Simulation summary

HSEsol predicts that tetragonal magnesium aluminum telluride (MgAl2Te4) in I-4, no. 82 has a magnetic moment per atom of 0.00 μB/atom.

HSE06 hybrid DFT gives monoclinic MgBiCaSbO6 in P2_1, no. 4 a magnetic moment per atom of 0.00 μB/atom.

r2SCAN meta-GGA predicts that CaPd3B in Pm-3m has a magnetic moment per atom of 0.00 μB/atom.

r2SCAN meta-GGA predicts that orthorhombic cesium yttrium bismuth antimonide (Cs3YBiSb) in Pmmm, no. 47 (remark: the magnetic order is undecided) has a magnetic moment per atom of 0.05 μB/atom.

r2SCAN meta-GGA gives monoclinic Al2SiO5 in C2/c, no. 15 a magnetic moment per atom of 0.00 μB/atom.

r2SCAN meta-GGA predicts that rhombohedral Cs-Au-Zn compound CsAuZn2 in R3m, no. 160 has a magnetic moment per atom of 0.00 μB/atom.

HSEsol gives trigonal In3AuPd2Ti3Li2 in P3m1, no. 156 a magnetic moment per atom of 0.00 μB/atom.

DFT (PBEsol) gives TiMoN2 in Pmmn a magnetic moment per atom of 0.00 μB/atom.

r2SCAN meta-GGA gives hexagonal Ca-Pr-Ni compound CaPr2Ni2 in P-6m2, no. 187 (remark: 4f moments left out) a magnetic moment per atom of 0.04 μB/atom.

r2SCAN meta-GGA gives Li6Mg2CdSi3Te12 in I-4 a magnetic moment per atom of 0.00 μB/atom.

r2SCAN meta-GGA gives orthorhombic barium rhenium oxide (Ba2ReO5) in Pnma, no. 62 a magnetic moment per atom of 0.00 μB/atom.

r2SCAN+U+rVV10 predicts that spinel Ni2GeO4 has a magnetic moment per atom of 0.00 μB/atom.

r2SCAN+rVV10 predicts that Sc4O2S3 in P63/mmc has a magnetic moment per atom of 0.00 μB/atom.

r2SCAN meta-GGA predicts that NiAs-type SnAu has a magnetic moment per atom of 0.00 μB/atom.

HSE06 hybrid DFT predicts that rhombohedral Ti3AlZn3LaO12 in R-3, no. 148 has a magnetic moment per atom of 0.00 μB/atom.

HSE06+D3 gives SrIn2As2 in P63/mmc a magnetic moment per atom of 0.00 μB/atom.

r2SCAN+rVV10 predicts that TmAgPo2 in P-3m1 (remark: 4f moments left out) has a magnetic moment per atom of 0.00 μB/atom.

r2SCAN+rVV10 gives trigonal Te7S2 in P-3m1, no. 164 a magnetic moment per atom of 0.00 μB/atom.

r2SCAN meta-GGA predicts that orthorhombic gold vanadium oxide (AuVO3) in Imma, no. 74 has a magnetic moment per atom of 0.00 μB/atom.

HSE06 hybrid DFT predicts that monoclinic SnGe5Si4 in P2_1, no. 4 has a magnetic moment per atom of 0.00 μB/atom.

r2SCAN+D4 gives trigonal platinum gold telluride (PtAuTe4) in P-3m1, no. 164 a magnetic moment per atom of 0.00 μB/atom.

r2SCAN meta-GGA predicts that hexagonal titanium vanadium aluminum boride (TiVAl4B12) in P6mm, no. 183 has a magnetic moment per atom of 0.00 μB/atom.

r2SCAN meta-GGA predicts that tetragonal PbGeO4 in I4_1/a, no. 88 has a magnetic moment per atom of 0.00 μB/atom.

r2SCAN+U predicts that orthorhombic magnesium nickel palladium oxide (MgNiPd2O6) in Cmmm, no. 65 has a magnetic moment per atom of 0.00 μB/atom.